Calculations on BiOF [P4/nmm, #129] with a learned potential, quasi-harmonic to first order, on a structure that the potential relaxed and DFT didn't yield a direction-averaged linear CTE at 300 K (MLIP) of 22.6 ppm/K, a Grüneisen γ (300 K, ML potential) of 3.46, a thermal pressure coefficient at 300 K from a machine-learning potential of 8.58 MPa/K, an αa(300 K) from a machine-learned interatomic potential of 22.2 ppm/K, a b-axis CTE at 300 K (ML potential) of 22.2 ppm/K and a linear thermal expansion coefficient αc at 300 K calculated with a machine learning interatomic potential of 23.5 ppm/K.
With a learned potential, quasi-harmonic to first order, on a structure that the potential relaxed and DFT didn't, we obtain for YNiZn₄ [Cccm, #66] a direction-averaged linear CTE at 300 K (MLIP) of 16.4 ppm/K, a Grüneisen γ (300 K, ML potential) of 1.88, a thermal pressure coefficient at 300 K from a machine-learning potential of 4.62 MPa/K, an αa(300 K) from a machine-learned interatomic potential of 18.6 ppm/K, a b-axis CTE at 300 K (ML potential) of 17.6 ppm/K and a linear thermal expansion coefficient αc at 300 K calculated with a machine learning interatomic potential of 13.0 ppm/K.
Calculations on Cs2KScF6 [Fm-3m] with a learned potential, quasi-harmonic to first order, on a structure that the potential relaxed and DFT didn't yield a direction-averaged linear CTE at 300 K (MLIP) of 26.9 ppm/K, a Grüneisen γ (300 K, ML potential) of 1.61, a thermal pressure coefficient at 300 K from a machine-learning potential of 3.13 MPa/K, an αa(300 K) from a machine-learned interatomic potential of 26.9 ppm/K, a b-axis CTE at 300 K (ML potential) of 26.9 ppm/K and a linear thermal expansion coefficient αc at 300 K calculated with a machine learning interatomic potential of 26.9 ppm/K.
Calculations on LiFeAsO₄ [C222₁, #20] with a learned potential, quasi-harmonic to first order, on a structure that the potential relaxed and DFT didn't yield a direction-averaged linear CTE at 300 K (MLIP) of 4.5 ppm/K, an average coefficient of linear thermal expansion between 300 and 1000 K from a machine-learned interatomic potential of 6.8 ppm/K, a Grüneisen γ (300 K, ML potential) of 0.25, a thermal pressure coefficient at 300 K from a machine-learning potential of 0.56 MPa/K, an αa(300 K) from a machine-learned interatomic potential of 8.3 ppm/K and a b-axis CTE at 300 K (ML potential) of 2.7 ppm/K.